Calculated properties

| Crystal | Space group | System | Method | Remark | Result |
|---|---|---|---|---|---|
| USn₃ | P4/mmm, No. 123 | - | TM | - | net spin moment 0.00 μ_B/atom |
| InAl2As3 | Cm | Cm order | AM05 | - | calculated band gap 0.96 eV |
| Pb7S6Te | R-3m | - | PET-MAD-S 1.6 (machine-learned potential) | - | lowest optical phonon frequency at Γ (imaginary shown as negative) 22.68 cm^-1 |
| Ca₂TaTiO₆ | R3, No. 146 | fixed Ca₂TaPbO₆ cell | r2SCAN meta-GGA | doubtful: the average over energy may be far from the value at the Fermi level itself, and can even change the other way | average DOS within approximately ±0.2 eV of the Fermi level 0.377 states/eV per atom |